Computed values

At the PBEsol level, the (100) surface plane of CaFeO$_2$Cl in No. 12 (18.7 Å film) (remark: not the ground state) shows a net magnetic moment of 0.7 μB per atom.
According to r2SCAN, the (010) surface of Pt3Ni4 in Immm (8.9 Å film) has a net magnetic moment of 0.7 μB per atom.
According to HSE06, the (100) surface plane of CaMnOS in No. 36 (3.7 Å film) (remark: not the ground state) has a net magnetic moment of 1.2 μB per atom.
According to r²SCAN+rVV10, the (100) surface plane of Ba$_2$CoB$_2$O$_6$ in No. 12 (12.5 Å film) (remark: not the ground state) has a net magnetic moment of 0.3 μB per atom.
At the r2SCAN level, La$_3$RhO$_7$ in No. 63 shows a net magnetic moment of 0.2 μB per atom.
According to r²SCAN+rVV10, the (100) surface plane of FePt$_4$Ni$_4$ in No. 139 (7.8 Å film) has a net magnetic moment of 0.9 μB per atom.
According to HSE06, the (11$\bar{2}$0) surface plane of CuO$_2$Br in No. 166 (9.4 Å film) has a net magnetic moment of 0.3 μB per atom.
At the r2SCAN level, MgCu3O4 in Cmmm shows a net magnetic moment of 0.3 μB per atom.
According to HSE06, the (110) surface plane of RuCoGa$_2$ in No. 225 (4.1 Å film) has a net magnetic moment of 0.5 μB per atom.
At the WC level, CmCdO$_2$ in No. 123 shows a net magnetic moment of 1.7 μB per atom.
According to r2SCAN, the (100) surface plane of TiMoVO$_6$ in No. 102 (7.0 Å film) has a net magnetic moment of 0.3 μB per atom.
At the HSE06 level, the (110) surface plane of IrNiO$_4$ in No. 109 (8.8 Å film) shows a net magnetic moment of 0.2 μB per atom.
According to PBEsol, the (110) surface of MoMn2Ga in Fm-3m (4.1 Å film) (remark: doubtful) has a net magnetic moment of 0.8 μB per atom.
At the PBEsol level, a film with its surfaces parallel to the (100) planes of Ti$_2$Pd$_2$Ag (about 15 Å thick (on the ordered crystal's own axes), with Au for the outermost Pd) shows a net magnetic moment of 0.1 μB per atom.
At the HSE06 level, the (10-10) surface of PtNi3 in R-3m (5.3 Å film) shows a net magnetic moment of 0.9 μB per atom.
According to GAM, a film with its surfaces parallel to the (101) planes of Sr$_3$Co$_2$O$_4$Cl$_2$ (about 8 Å thick, with Ni for the outermost Co) has a net magnetic moment of 0.3 μB per atom.